Calculations on cubic K2SnBr6 (Fm-3m) (+1.6% biaxial strain in the (001) plane) with AM05 yield an average electron effective mass of 0.33 m_e.

With DFT (LDA), we obtain for monoclinic Cd3GeIn2O8 (Cm) (uniaxial [100] strain of -3%, laterally clamped) an average electron effective mass of 0.17 m_e.

Calculations on monoclinic F5InOSb (C2/m) (applied [001]–[010] shear of +6.75%) with PW91 yield an average electron effective mass of 0.38 m_e.

With DFT-PBEsol, we obtain for monoclinic N2OSiZr (Cc) an average electron effective mass of 2.18 m_e.

Calculations on Al3PAs2 (P63mc) with DFT-PBEsol yield an average electron effective mass of 0.38 m_e.

With DFT-PBEsol, we obtain for BaSi2O5 (C2/m) (remark: doubtful) an average electron effective mass of 0.57 m_e.

With DFT-r2SCAN, we obtain for InAlO3 (R32) (+1.5% uniaxial strain along [0001]) an average electron effective mass of 0.29 m_e.

With DFT-PBE, we obtain for InGaAl3As5 (R3m) (-0.75% biaxial strain in the (0001) plane) an average electron effective mass of 0.05 m_e.

With DFT-PBE, we obtain for a sheet of Bi2Sb4Se6Te3 (-1.2% biaxial strain in its plane) an average electron effective mass of 0.10 m_e.

Calculations on rhombohedral AlGaP2 (R3m) (+1.5% axial strain in the [1-100] direction) with GLLB-SC yield an average electron effective mass of 0.32 m_e.

With DFT (LDA), we obtain for orthorhombic CO6Si2 (C222) an average electron effective mass of 1.66 m_e.

With DFT-PBEsol, we obtain for tetragonal CaLi2O7Ta2 (I4/mmm) an average electron effective mass of 0.41 m_e.

With DFT-PBEsol, we obtain for rhombohedral S5Se3Sn4 (R3m) an average electron effective mass of 0.33 m_e.

Calculations on orthorhombic HfMg2O6Pb (Amm2) with DFT-PBEsol yield an average electron effective mass of 0.41 m_e.

Calculations on rhombohedral Ga2N4ScY (R3m) with PBE+rVV10L yield an average electron effective mass of 0.32 m_e.

Calculations on ZrTiO4 (P21) with DFT-PBEsol (remark: doubtful) yield an average electron effective mass of 1.91 m_e.